PBE0-D3(BJ)//ωB97X-D3(BJ) run on gaseous WH2Cl⁺, triplet, cation of: chlorodihydridotungsten (remark: the singlet is spin-contaminated, so the true gap is probably about twice this) finished: electronic energy of the singlet relative to the triplet = 0.34 eV
PBE0-D3(BJ)//ωB97X-D3(BJ) run on gaseous Ti(C5Me5)⁻, triplet, anion of: (pentamethylcyclopentadienyl)titanium (remark: the singlet is spin-contaminated, so the true gap is probably about twice this; a ground state's spin is unsure) finished: electronic energy of the singlet relative to the triplet = 0.33 eV